{"formula": "TiZnGa", "sg": "P-6m2", "case": "neutral Ga-on-Ti antisite, 36-atom cell", "xc": "PBEsol", "density of electronic states g(E) within roughly 0.4 eV on either side of the Fermi level [states/eV per atom]": 0.480}
{"formula": "In3Ga3S2Te4", "sg": "Cm", "xc": "MS-PBEl", "remark": "doubtful: it includes the strain energy of another functional's geometry", "formation enthalpy [eV per atom]": -0.35}
{"formula": "tetragonal CaLa2Cu2O6", "sg": "I4/mmm", "xc": "r2SCAN", "density of electronic states g(E) within roughly 0.4 eV on either side of the Fermi level [states/eV per atom]": 0.147}
{"formula": "Heusler TiRu2Si", "xc": "vdW-DF2", "mean atomic volume [Å³/atom]": 14.3}
{"formula": "monoclinic Ta10W(001) surface", "sg": "C2/m", "case": "6.2 Å thin film", "xc": "r²SCAN+D3(BJ)-ATM", "density of electronic states g(E) within roughly 0.2 eV on either side of the Fermi level [states/eV per atom]": 1.080}
{"formula": "monoclinic In7N2P3As2", "sg": "Cm", "xc": "LDA", "computed gap between the highest occupied and lowest unoccupied levels [eV]": 0.000}
{"formula": "rhombohedral LaAuS2(10-10) surface", "sg": "R-3m", "case": "7.7 Å thin film", "xc": "PBEsol+D3(BJ)", "EA [eV]": 4.03}
{"formula": "monoclinic Mg2ZrTiO6", "sg": "P2_1/c", "xc": "TPSSh", "computed band-gap energy [eV]": 3.98}
{"formula": "tetragonal Au3Ag12Cu", "sg": "P4/mmm", "case": "Hg substitutional on Au (Hg_Au) (site 1 of 2), 1/6 substitution", "xc": "optB88-vdW", "density of electronic states g(E) within roughly 0.4 eV on either side of the Fermi level [states/eV per atom]": 0.278}
{"formula": "monoclinic Ag3Al", "sg": "C2/m", "xc": "LDA", "density of electronic states g(E) within roughly 0.4 eV on either side of the Fermi level [states/eV per atom]": 0.281}
{"formula": "monoclinic V3Mo8", "sg": "C2/m", "case": "Ti substitutional on vanadium (Ti_V) (site 2 of 2), 1/9 substitution", "xc": "r2SCAN", "energy of substitution [eV]": -0.10}
{"formula": "monoclinic CuAg5Sn2Sb2", "sg": "Pm", "xc": "HSE06", "computed band-gap energy [eV]": 0.00}
{"formula": "monoclinic Zn3SSe2(010) surface", "sg": "Cc", "case": "5.9 Å thin film", "xc": "PBEsol", "ionization energy [eV]": 5.69}
{"formula": "Co2Pt2Ni3", "sg": "C2/m", "case": "(100) surface, 8.0 Å film", "xc": "HSE06", "workfunction [eV]": 4.27}
{"formula": "orthorhombic YIrZn", "sg": "Cmcm", "case": "neutral Y antisite on the Zn site (Y_Zn), 36-atom supercell, elemental reference states", "xc": "vdW-DF-cx", "remark": "doubtful: it includes the strain energy of another functional's geometry", "formation energy [eV]": 0.26}
{"formula": "Ta3MoSi2C6", "sg": "P3m1", "xc": "TASK", "density of electronic states g(E) within roughly 0.4 eV on either side of the Fermi level [states/eV per atom]": 0.336}
{"formula": "triclinic BaNi3Ga2", "sg": "P-1", "xc": "r2SCAN", "formation enthalpy [eV per atom]": -0.30}
{"formula": "rhombohedral Ta2Ti3C5", "sg": "R-3m", "xc": "r²SCAN+SOC", "density of electronic states g(E) within roughly 0.4 eV on either side of the Fermi level [states/eV per atom]": 0.251}
{"formula": "orthorhombic Y3Cu2(110) surface", "sg": "Cmmm", "case": "12.7 Å thin film", "xc": "r2SCAN", "density of electronic states g(E) within roughly 0.2 eV on either side of the Fermi level [states/eV per atom]": 1.002}
{"formula": "Sc6WO12", "sg": "R-3, no. 148", "case": "Na atom occupying a Sc lattice site, 8.33% Na", "xc": "r2SCAN", "net spin magnetic moment per cell [μB]": 2, "maximum site-projected spin moment [μB]": 0.482}
{"formula": "Al5B20C2N23", "sg": "P1", "case": "close pair", "xc": "r2SCAN", "remark": "doubtful: the reference from which the result counts may be unsound", "E_int of the pair (< 0 for attraction) [eV]": -2.137}
{"formula": "Hf3Ta2Ga3", "sg": "P63/mcm", "case": "Ge substituting for Ga, 1 in 12", "xc": "r2SCAN", "energy of substitution [eV]": -0.69}
{"formula": "Ba3In2Ge4", "sg": "C2/m", "case": "(110) surface, 8.4 Å film", "xc": "r2SCAN", "EA [eV]": 2.61}
{"formula": "Ca4Zn2N2BiSb", "sg": "Pm", "xc": "HSEsol", "computed band-gap energy [eV]": 0.58}
{"formula": "triclinic Ti5Mo(110) surface", "sg": "P-1", "case": "10.5 Å thin film", "xc": "HSE06", "computed band-gap energy [eV]": 0.00}
{"formula": "monoclinic Pd8AuZn2(100) surface", "sg": "C2/m", "case": "13.1 Å thin film", "xc": "r2SCAN", "density of electronic states g(E) within roughly 0.2 eV on either side of the Fermi level [states/eV per atom]": 0.840}
{"formula": "Nb4Mo3Ru2", "sg": "P-3m1", "case": "(0001) surface, 8.2 Å film", "xc": "r2SCAN", "γ_surf [J/m^2]": 3.47}
{"formula": "hexagonal YPd2Si(10-10) surface", "sg": "P6_3/mmc", "case": "3.7 Å thin film", "xc": "PET-OMAD-S (machine-learned potential)", "γ_surf [J/m^2]": 1.78}
{"formula": "tetragonal SrPtGa3", "sg": "I4mm", "case": "Zn substitutional on Pt (Zn_Pt), 1/5 substitution", "xc": "HISS", "density of electronic states g(E) within roughly 0.4 eV on either side of the Fermi level [states/eV per atom]": 0.331}
{"formula": "tetragonal Sr2In", "sg": "I4/mmm", "case": "neutral Sr-site vacancy (V_Sr), supercell of 27 atoms, under indium-rich conditions", "xc": "PET-MAD-S 1.6 (machine-learned potential)", "formation energy [eV]": 1.06}
{"formula": "tetragonal AgCu3Zn4", "sg": "P4/mmm", "case": "neutral Ag antisite on the Cu site (Ag_Cu) (site 2 of 3), 32-atom supercell, elemental reference states", "xc": "HSE06", "remark": "doubtful: it includes the strain energy of another functional's geometry", "formation energy [eV]": 0.28}
{"formula": "ZrTaC2", "case": "(010) slab, ~9 Å thick", "xc": "GAM", "density of electronic states g(E) within roughly 0.2 eV on either side of the Fermi level [states/eV per atom]": 0.199}